{"formula": "(110)-oriented Si slab terminated with one H per top atom and then given 0.8 F-for-H substitutions per nm²", "case": "recoil ejection of SiF from the surface, SiF group with 3 Si–Si bonds to the solid and its Si at 1.31 Å below the outermost atom, launched as a whole with 10.1 eV along the outward normal, 1.25 nm² surface cell, T = 0 K, single trajectory", "xc": "r²SCAN molecular dynamics", "Δz(SiF, t = 93.6 fs) [Å]": 3.53, "Δz(SiF, t = 120.6 fs) [Å]": 4.01}